First-principles data

zinc-blende GaP (F-43m), interstitial Ga, charge 0, spin 1/2, about Cs symmetry, nucleus: P with 4 Ga at 2.36 to 2.38 Å, 3.45 Å from the atom with the most spin, mean of 2 alike
functional: DD-PBE0 on HSE06 geometries
remark: this charge is never the stable one; the state is in doubt; the isotropic part lacks core polarization
isotropic ³¹P hyperfine coupling a: 56.5 MHz
axial ³¹P hyperfine coupling b (A∥ = a + 2b): 2.81 MHz